Simulation summary

According to r²SCAN, Ga4P2AsSb (Pmm2, no. 25) has a CBM effective mass of 0.10 m0.
According to r²SCAN, Ti3Mo3Ge2Si (P-62m, no. 189) (+1% uniaxial strain along [0001]) has a frequency of the lowest Γ-point optical mode (negative values denote imaginary frequencies) of 122.7 cm-1.
At the r²SCAN level, Ru2Al7 (P-31m, no. 162) (remark: doubtful) shows a basal-plane ρe-ph at 300 K of 25.80 μΩ cm and an electron-phonon mass enhancement parameter λ of 0.511.
At the TM level, InCuTe2 (P-421m, no. 113) (on the lattice of ScCuTe2) shows a density of states N(E) averaged over approximately EF ± 0.4 eV of 0.387 states/eV per atom.
At the PBEsol level, Zn5S2SeTe2 (Cm) (+2% biaxial strain in the (001) plane) shows an elastic strain energy of 5.361 meV atom⁻¹ and an avg. in-plane stress (+ = tension) of 1.831 GPa.
At the r2SCAN+rVV10 level, Hg2SbPO4I2 (Pm, no. 6) (remark: doubtful) shows a hole eff. mass (directional harmonic avg.) of 1.137 m0.
At the HSE12s level, La2InGa3Al4 (Amm2, no. 38) (-0.8% uniaxial strain along [001]) shows a theoretical band gap of 0.00 eV.
According to rVV10, La3YTeSe3At4 (Cm, no. 8) has a ΔEf of -1.63 eV per atom.
At the r2SCAN0 level, Ag2O3 (Fdd2) (-1% biaxial strain in the (100) plane) shows a theoretical band gap of 2.86 eV.
At the r²SCAN level, ScZrRuFe (F-43m, no. 216) shows a ΔEf of -0.31 eV per atom.
According to rev-vdW-DF2, SrIr2Ge2 (I4/mmm, no. 139) has a density of states N(E) averaged over approximately EF ± 0.2 eV of 0.276 states/eV per atom.
At the rSCAN level, TiSi3C4 (P3m1, no. 156) shows an atomic volume of 11.0 Å^3/atom.
According to HSE06, V3Ge2Sn (P3m1) (remark: doubtful) has a maximum atom-resolved spin moment of 2.855 Bohr magnetons.
At the PBEsol level, Ba2CuNiO4 (C2/m, no. 12) shows a net magnetization of 0.12 Bohr magnetons per atom.
At the SOGGA11 level, SrBeSbH (P3m1, no. 156) shows a ΔEf of -0.63 eV per atom.
At the r²SCAN level, Ta4TiN5 (P-6m2, no. 187) shows a ΔEf of -1.39 eV per atom.
At the HSEsol level, ZrTiCuIn (P4mm) shows a theoretical band gap of 0.00 eV.
At the optB88-vdW level, 1T-PtS2 (P-3m1, no. 164) shows a theoretical direct gap Eg,dir of 0.783 eV.
At the HSE06 level, MnFe2Al3 (P4/mmm, no. 123) (remark: doubtful) shows an atomic volume of 12.8 Å^3/atom.
According to PET-MAD-S 1.6 (machine-learned potential), L12 TiAl3 (Pm-3m, no. 221) (+3% shear strain between [110] and [001]) (remark: without LO-TO splitting) has a highest Γ-point phonon frequency of 373 cm-1.
At the PBEsol level, ordered Hf2Se0.5S0.5 (P-6m2, no. 187) shows a C33 of 280.2 GPa, a C44 of 102.0 GPa, a direction-averaged Drude plasma frequency of 2.692 eV, an ωp (basal plane) of 2.957 eV, an unscreened plasma frequency along c of 2.061 eV and a ρ × λ (directional average) of 25.68 10⁻¹⁶ Ω m².
According to r²SCAN, rock-salt ZnO (Fm-3m, no. 225) (-1% uniaxial strain along [111]) has a theoretical band gap of 1.58 eV. Experiment gives unstrained ZnO (hexagonal, P63mc) a band gap of 3.3 eV.
At the LDA level, InAl2N3 (P3m1) shows a theoretical direct gap Eg,dir of 1.318 eV.
According to LDA, La2SH4 (R-3m, no. 166) has a hole eff. mass (directional harmonic avg.) of 0.298 m0, a Voigt–Reuss–Hill shear modulus of 47.13 GPa, a Young's modulus (Voigt–Reuss–Hill average) of 119.0 GPa, a C11 of 172.0 GPa and a C12 of 54.17 GPa.